HISS predicts that the MgY2GeO6 (11-20) surface in R-3, #148 (8.1 Å thick layer) has a VBM depth below vacuum of 7.90 eV.

HSE06 hybrid DFT predicts that a thin (100)-oriented layer of BaNiO2 (thickness t ≈ 14 Å) has a VBM depth below vacuum of 4.46 eV.

DFT-LDA gives the Al2Ge2O7 (010) surface in P21/c, #14 (4.8 Å thick layer) a VBM depth below vacuum of 7.84 eV.

optB88-vdW predicts that a nanosheet of ordered HfPtS1.5Se2.5 in Cm, #8 (1L nanosheet) (remark: doubtful) has a VBM depth below vacuum of 5.64 eV.